With rVV10, we obtain for orthorhombic Sb2Se3 a formation enthalpy of -0.2 eV per atom. In the lab, it shows a formation enthalpy of -127.7 kJ/mol (298 K).

With HSE06, we obtain for AlCu2Pd (P4/mmm) (remark: doubtful: it includes the strain energy of another functional's geometry) a formation enthalpy of -0.5 eV per atom.